DFT results

At the HSE06 level, a hydrogen–hydrogen defect pair (H$_{\mathrm{i}}$–H$_{\mathrm{i}}$) in hexagonal lanthanum(III) oxide in P$\bar{3}$m1 (charge -1, spin 1/2, about C2 symmetry, nucleus: La with 7 O at 2.35 to 2.74 Å, 4.8 Å from the atom with the most spin, mean of 2 alike) (remark: this charge is never the stable one; the isotropic part lacks core polarization) shows a lanthanum-139 principal hyperfine constant closest to zero of 18.2 MHz, a middle eigenvalue of the ¹³⁹La hyperfine interaction tensor (ordered by absolute value) of 18.2 MHz and an eigenvalue of the ¹³⁹La hyperfine interaction tensor with the largest absolute value of 28.6 MHz.